According to RPBE//rev-vdW-DF2, the dissociation of adsorbed SiHBr3 into adsorbed SiBr3 and H on Mo(321) (remark: it probably has a faster way to split; only an estimate, as no saddle converged; a reactant or product has no intact minimum) has an energy of the transition state relative to the gas-phase reactant of -0.01 eV.
According to RPBE//rev-vdW-DF2, the reaction RuO4* → RuO3* + O* on Ru(0001) precovered with 11.8 H per nm² (1.02 nm² cell) has an energy of the transition state relative to the gas-phase reactant of -1.34 eV.
According to RPBE//rev-vdW-DF2, *CH3OH → *CH3O + *H on CO*-precovered Rh(111), 6.0 CO* nm⁻² (cell cross-section 1.01 nm^2) (remark: any barrier to entering the layer is left out) has an energy of the transition state relative to the gas-phase reactant of 0.94 eV.